At the optB88-vdW on rev-vdW-DF2 geometries level, an ordered monolayer of the sulfonic acid C12H26O3S (R-SO3H → RSO3* + ½ H2, R = dodecyl) on bare NiAl(110) surface (molecular coverage 3.46 nm⁻², 2 per periodic cell) (remark: not checked against measurements) shows a monolayer formation energy per molecule from the uncoated substrate and the vapor (negative values favorable) of -3.32 eV. At the r²SCAN+rVV10 level, a supported Cu_6 cluster on bare InP(110) (lowest in energy among the flat-lying isomers) (remark: may include a change of the surface itself; an atom lies within the surface; the flat form isn't level) shows a total Bader charge of the cluster of 1.06 e and a binding energy of the cluster to the surface, relative to the free cluster in the same frozen geometry (positive if bound) of 12.73 eV. According to HSE06 on r²SCAN geometries, an O atom (bonded to 1 In and 2 Ga; 3.48 Å from the defect) at interstitial H (charge -1; as a hydroxyl; nearest metals Ga at 2.4 Å, In at 2.7 Å, Ga at 3.0 Å, Ga at 3.3 Å and Ga at 3.4 Å) in amorphous In-Ga-Zn oxide (In:Ga:Zn = 1:4:1) (remark: such values missed their lab check; a learned potential made the glass; metals trap two of the electrons, and in HSE06 such forms are almost never as stable as charge +1; includes a lasting rearrangement of the glass) has a ¹⁷O QCC (C_Q) of 6.09 MHz. According to r²SCAN ΔSCF on r²SCAN+rVV10 geometries, an Al atom (bonded to 3 Cl, and to F of the surface) of intact adsorbed AlCl3 on amorphous HfO2 with 6.7 F per nm² (coverage 0.84 per nm²) (remark: its lab check passed, but had no case like this; one small patch, and a learned potential made the glass; the surface is metastable, as it has a lower form; its calibration, in a metal, may not carry over) has an E<sub>B</sub>(Al 2p3/2) (adsorbate-free surface E<sub>vac</sub> = 0, calibrated to one experimental line) of 81.79 eV.